Computed values

[ωB97M-V//ωB97X-D3(BJ)] gaseous ZnEt(OSiMe3), name: ethyl(trimethylsiloxo)zinc: O 2p share of the orbital emptied by vertical ionization = 43 %, C 2p share of the orbital emptied by vertical ionization = 42 %, root-mean-square radius of the orbital emptied by vertical ionization = 1.9 Å
[ωB97M-V//ωB97X-D3(BJ)] gaseous IrO2(OH)2, name: dihydroxodioxoiridium: O 2p share of the orbital emptied by vertical ionization = 60 %, Ir 5d share of the orbital emptied by vertical ionization = 40 %, root-mean-square radius of the orbital emptied by vertical ionization = 1.6 Å
[ωB97M-V//ωB97X-D3(BJ)] gaseous AcOnBu, name: butyl acetate: O 2p share of the orbital emptied by vertical ionization = 85 %, C 2p share of the orbital emptied by vertical ionization = 10 %, root-mean-square radius of the orbital emptied by vertical ionization = 1.4 Å
[ωB97M-V//ωB97X-D3(BJ)] gaseous La(OMe)3, name: trimethoxolanthanum: O 2p share of the orbital emptied by vertical ionization = 76 %, H 1s share of the orbital emptied by vertical ionization = 14 %, C 2p share of the orbital emptied by vertical ionization = 5 %, root-mean-square radius of the orbital emptied by vertical ionization = 1.5 Å